{"formula": "Co1 Si2 Y1", "sg": "Cmcm", "case": "single-crystalline, specularity parameter p = 0, average over crystal orientations", "xc": "RPBE + a Boltzmann size-effect model", "remark": "not checked against measurements; its bulk resistivity comes from a calculation that missed its lab check", "square-wire resistivity at 295 K (5 nm wide) [μΩ cm]": 77.2, "square-wire resistivity at 295 K (10 nm wide) [μΩ cm]": 57.6, "square-wire resistivity at 295 K (20 nm wide) [μΩ cm]": 48.0, "square-wire resistivity at 295 K (50 nm wide) [μΩ cm]": 42.7}